Calculated properties

formula	functional	result
a Σ11(332) grain boundary in Cu	PET-MAD (a learned potential)	grain boundary energy 0.769 J/m²; excess volume 0.231 Å
Σ13 coincidence site lattice boundary on the (134) plane in molybdenum	r²SCAN (on a learned potential's structure, grain ang: 18, mesh ang: 45, relaxed ang: 13)	grain boundary energy 1.93 J/m²
second configuration of the (10-13) grain boundary in ruthenium	r²SCAN	grain boundary energy 1.101 J/m²; excess volume 0.0522 Å; area-specific resistance 0.517 fΩ m²